Computed values

When the Sb_Ge defect in GeSiS₄ [I4̄] is calculated with DD-RSH-CAM, the charge-state transition level (+1/0) referenced to the VBM is 2.44 eV, the charge-state transition level (+1/0) under the CBM is 1.90 eV, the charge-state transition level (0/-1) referenced to the VBM is 2.63 eV and the charge-state transition level (0/-1) under the CBM is 1.70 eV. When a (001)-oriented surface of BaZrN₂ [P4/nmm] (top layer Ba, then N) is calculated with r²SCAN, the Ba surface-atom displacement along the outward normal, referenced to the slab center is 0.05 Å. When an excess electron self-trapped as a small polaron in Mg₃HgSe₄ [Pmn2₁] is calculated with r2SCAN+rVV10 (remark: no self-trapped carrier was found), the self-trapping energy is 0.00 eV. When a (001)-oriented surface of SrPtZn [Pnma] (top layer Zn, then Pt) is calculated with r²SCAN, the directionally averaged tensile surface stress is 0.7 N/m. When the P_Si defect in Cu₂BeSiS₄ [I4̄2m] (growth conditions most conducive to defect formation) is calculated with r2SCAN with HSE06 band edges, the ΔHf (EF = E_VBM + Eg/2) is 2.79 eV. When a (001)-oriented surface of Ag₂ZnP₂O₇ [P4₂/mnm] (top layer a half-occupied layer of Ag, then 7 O, from the bulk band edges) is calculated with HSE06, the electron affinity (EA) is 2.29 eV. When a (102̄)-oriented surface of Ge₃F₈ [P2₁/c] (top layer GeF, then F, from the bulk band edges) is calculated with HSE06, the ionization energy is 8.08 eV. We ran r2SCAN+rVV10 on a (101)-oriented surface of Ba₄AuGa [P4/mmm] (top layer a half-occupied layer of AuGa, then 2 Ba) and found that its work function is 2.95 eV. We ran r2SCAN+rVV10 on Mn3TeS8 [R-3m] and found that its shortest interlayer contact is 3.53 Å. When the Al_Hf defect in Tl₂HfSe₃ [P2₁/m] is calculated with HSE06, the charge-state transition level (0/-1) referenced to the VBM is 0.00 eV and the charge-state transition level (0/-1) under the CBM is 1.02 eV. When the Se_Si defect in olivine-type Mg₂SiSe₄ is calculated with r2SCAN with HSE06 band edges, the zero-phonon transition energy for hole capture by the q = -1 defect is 1.69 eV, the E_rel (h⁺ capture at q = -1) is 0.88 eV, the avg. phonon energy (h⁺ capture at q = -1) is 13 meV, the lower bound on the Huang–Rhys factor S for hole capture in charge state -1 is 66.7, the classical barrier for nonradiative hole capture in charge state -1 is 0.19 eV and the emission peak energy for radiative hole capture in charge state -1 is 0.81 eV. We ran HSE06 on the Al_Zn defect in HgZnSe₂ [I4̄2d] (remark: further charges may be stable) and found that its charge-state transition level (+1/0) referenced to the VBM is 1.00 eV and its charge-state transition level (+1/0) under the CBM is 0.00 eV. When migration of the Ag interstitial in HfO₂ (polar orthorhombic, q = 0, unpaired electrons: 1) is calculated with RPA+ on HSE06's orbitals (remark: The program warned of lost_moment; this method missed its lab check), the activation energy for migration along [0 0 1] is 1.29 eV. We ran r2SCAN+U on a (110)-oriented surface of MnV₂O₄ [I4₁/a] (top layer a half-occupied layer of Mn, then 2 O) and found that its Mn surface-atom displacement along the outward normal, referenced to the slab center is -0.78 Å. When a (201̄)-oriented surface of Cu₂IrO₅ [C2/c] (top layer O, then O and Cu) is calculated with r²SCAN, the work function is 5.92 eV. We ran r²SCAN on a (0001)-oriented surface of hexagonal Laves phase ZrOs₂ (top layer a half-occupied layer of Zr, then Os) and found that its work function is 3.89 eV.